r²SCAN run on Zr₉Ni₁₁ in I4/m, geometry optimized at the r²SCAN level finished: ⟨v_F⟩ = 2.45 ×10⁵ m/s
r²SCAN run on ZrRe₂ in P6₃/mmc, geometry optimized at the r²SCAN level finished: ⟨v_F⟩ = 4.11 ×10⁵ m/s
LAK run on Hf₅CuSb₃ in P6₃/mcm, geometry optimized at the r²SCAN level finished: ⟨v_F⟩ = 4.63 ×10⁵ m/s
PBEsol run on SrAuSi₃ in I4mm, geometry optimized at the r²SCAN level finished: ⟨v_F⟩ = 9.27 ×10⁵ m/s
HSE06 run on Pt₅ZnAs in P4/mmm, geometry optimized at the r²SCAN level finished: ⟨v_F⟩ = 6.81 ×10⁵ m/s
LAK run on La₃Pd₄ in R-3, geometry optimized at the r²SCAN level finished: ⟨v_F⟩ = 3.25 ×10⁵ m/s
LAK run on Li₃Zn₂Sn₄ in P6₃/mmc, geometry optimized at the r²SCAN level finished: ⟨v_F⟩ = 7.00 ×10⁵ m/s
PBEsol run on TaBe₁₂ in I4/mmm, geometry optimized at the r²SCAN level finished: ⟨v_F⟩ = 6.92 ×10⁵ m/s
HSE06 run on LaNiSb in P6₃/mmc, geometry optimized at the r²SCAN level finished: ⟨v_F⟩ = 4.93 ×10⁵ m/s
r2SCAN with spin–orbit coupling run on Heusler Pd₂HfAl, geometry optimized at the r²SCAN level (remark: the lattice has imaginary phonons at 295 K in one or more functionals) finished: ⟨v_F⟩ = 5.32 ×10⁵ m/s
r2SCAN with spin–orbit coupling run on ZrCuSiP in P4/nmm, geometry optimized at the r²SCAN level finished: ⟨v_F⟩ = 6.92 ×10⁵ m/s
PBEsol run on NbNi3 in Pmmn, r2SCAN structure, axes a < c < b finished: ⟨v_F⟩ = 3.19 ×10⁵ m/s
r²SCAN run on TiIr in P4/mmm, r2SCAN structure (remark: the lattice has imaginary phonons at 295 K in one or more functionals) finished: ⟨v_F⟩ = 5.34 ×10⁵ m/s
r2SCAN with spin–orbit coupling run on PdPb₂ in I4/mcm, geometry optimized at the r²SCAN level finished: ⟨v_F⟩ = 6.79 ×10⁵ m/s
r2SCAN with spin–orbit coupling run on filled β-Mn-type Mo₃Pd₂N, geometry optimized at the r²SCAN level finished: ⟨v_F⟩ = 2.31 ×10⁵ m/s
PBEsol run on Hg in R-3m, geometry optimized at the r²SCAN level (remark: the lattice has imaginary phonons at 295 K in one or more functionals) finished: ⟨v_F⟩ = 14.2 ×10⁵ m/s
r2SCAN with spin–orbit coupling run on LaPdTl in P-62m, geometry optimized at the r²SCAN level finished: ⟨v_F⟩ = 3.74 ×10⁵ m/s
LAK run on ZrPdGe in Pnma, r2SCAN-optimized geometry with lattice parameters b < a < c (remark: its Fermi surface is small, so slight doping could change this greatly) finished: ⟨v_F⟩ = 3.35 ×10⁵ m/s
r2SCAN with spin–orbit coupling run on TlMo3Te3 in P63/m, r2SCAN structure (remark: without dispersion, so weakly bound layers or chains may lie too far apart; its Fermi surface is small, so slight doping could change this greatly) finished: ⟨v_F⟩ = 6.28 ×10⁵ m/s
PBEsol run on TaCr₂ in P6₃/mmc, geometry optimized at the r²SCAN level finished: ⟨v_F⟩ = 2.52 ×10⁵ m/s
r2SCAN with spin–orbit coupling run on CsCl-type MgRh, geometry optimized at the r²SCAN level finished: ⟨v_F⟩ = 8.05 ×10⁵ m/s
r2SCAN with spin–orbit coupling run on SnTa₃S₆ in P6₃/mcm, geometry optimized at the r²SCAN level finished: ⟨v_F⟩ = 4.22 ×10⁵ m/s
r²SCAN run on hcp Sr, geometry optimized at the r²SCAN level finished: ⟨v_F⟩ = 4.70 ×10⁵ m/s
r2SCAN with spin–orbit coupling run on Ta₂Co in I4/mcm, geometry optimized at the r²SCAN level finished: ⟨v_F⟩ = 2.97 ×10⁵ m/s
LAK run on ScNi in Pm-3m, geometry optimized at the r²SCAN level finished: ⟨v_F⟩ = 6.37 ×10⁵ m/s
HSE06 run on Na2CdPb in F-43m, r2SCAN structure finished: ⟨v_F⟩ = 8.43 ×10⁵ m/s
LAK run on LiRhSn₄ in I4/mcm, geometry optimized at the r²SCAN level finished: ⟨v_F⟩ = 7.85 ×10⁵ m/s
LAK run on Nb₅Ge₃ in P6₃/mcm, geometry optimized at the r²SCAN level finished: ⟨v_F⟩ = 2.85 ×10⁵ m/s
HSE06 run on CaRhIn₄ in Pmma, r2SCAN-optimized geometry with lattice parameters b < c < a finished: ⟨v_F⟩ = 9.21 ×10⁵ m/s
r²SCAN run on Hf₅ZnSb₃ in P6₃/mcm, geometry optimized at the r²SCAN level finished: ⟨v_F⟩ = 4.04 ×10⁵ m/s
HSE06 run on Sr3Al2Si2 in Immm, r2SCAN structure, axes a < b < c finished: ⟨v_F⟩ = 5.41 ×10⁵ m/s
HSE06 run on LaCu₂Si₂ in I4/mmm, geometry optimized at the r²SCAN level finished: ⟨v_F⟩ = 9.23 ×10⁵ m/s